Calculations on Ta2VO6 (No. 65) with PBE yield an E_f of -2.63 eV atom⁻¹.

With PBE, we obtain for Pd4GeSi (P-6) (remark: doubtful: it includes the strain energy of another functional's geometry) an E_f of -0.59 eV atom⁻¹.

With PBE, we obtain for ZrHfCN (R3m) an E_f of -1.42 eV atom⁻¹.

Calculations on LiAgSb2O6 (No. 155) with RPBE (remark: doubtful: it includes the strain energy of another functional's geometry) yield an E_f of -0.93 eV atom⁻¹.

Calculations on ordered Al0.5Ga1.5O3 (No. 8) with PBEsol yield an E_f of -2.20 eV atom⁻¹.

With PBEsol, we obtain for ordered Sr0.5Ca0.5RuO3 (No. 121) an E_f of -1.86 eV atom⁻¹.

Calculations on CrMnTe2 (Imm2) with MACE-MPA-0 (machine-learned potential) yield an E_f of -0.11 eV atom⁻¹.

With optB88-vdW, we obtain for AgCu2Al (No. 160) an E_f of -0.06 eV atom⁻¹.

Calculations on CaCdGeP2 (No. 186) with LDA (remark: doubtful: it includes the strain energy of another functional's geometry) yield an E_f of -0.45 eV atom⁻¹.

Calculations on Nb3ReS4Se4 (No. 156) with rev-vdW-DF2 yield an E_f of -0.85 eV atom⁻¹.

Measurements on Ni2Si (Pnma) find a formation enthalpy of -33.6 kcal/mol (298 K). With PBEsol, we obtain for theta-Ni2Si (No. 194) an E_f of -0.59 eV atom⁻¹.

With PBE, we obtain for Ba2LaFeO6 (No. 225) an E_f of -2.40 eV atom⁻¹.

Experimentally, ZnS (zinc blende, F-43m) has a formation enthalpy of -49.2 kcal/mol, or -1.07 eV/atom (298 K). With PET-OMAD-S (machine-learned potential), we obtain for 6H-ZnS (No. 186) (initial structure: P63mc, variant 2) an E_f of -0.83 eV atom⁻¹.

With PBE, we obtain for ZrCr2N3 (No. 139) (remark: not the ground state) an E_f of -0.93 eV atom⁻¹.

With PBEsol, we obtain for ordered Sn0.25Ge0.75Se (No. 65) (remark: doubtful: it includes the strain energy of another functional's geometry) an E_f of -0.27 eV atom⁻¹.

With SevenNet-l3i5 (machine-learned potential), we obtain for Hg2Zn4Se5Te (No. 156) an E_f of -0.47 eV atom⁻¹.